Computed values

crystal & system & method & remark & ¹⁷O C_Q [MHz] \\
\hline
low-density amorphous structure of InGaZnO4 at 5.53 grams per cubic centimetre & O atom (bonded to 1 In, 1 Ga and 1 Zn at 1.83 to 2.11 Å) (the higher in coupling of 2 such), non-defective cell, melt-quench realization 4 & r2SCAN with semicore states & such values missed their lab check; a learned potential made the glass & 5.36 \\